formula, system, method, remark, log₁₀ of the uptake-rate ratio of W(110) to hydroxylated Si3N4 at 150 °C, log₁₀ of the uptake-rate ratio of W(110) to hydroxylated Si3N4 at 250 °C, log₁₀ of the uptake-rate ratio of W(110) to hydroxylated Si3N4 at 350 °C
"bare W(110) vs. β-Si3N4(0001), σ(OH) = 6.0 nm⁻², σ(NH) = 6.0 nm⁻²", "initial uptake of tetrakis(dimethylamido)hafnium after the inhibitor acetylacetone (enol) (100 Pa; a layer with a one-molecule gap in each cell wherever it stays), P_prec = 10 Pa", transition-state theory on rev-vdW-DF2//r2SCAN+rVV10 (no better than guessing on published processes), "this method missed its lab check on sticking probabilities; first steps on ideal surfaces, not a film's selectivity; the slab has a lower form; this approach missed its lab check on selectivity; uptake on W(110) is rough", -5.6, -6.6, -6.9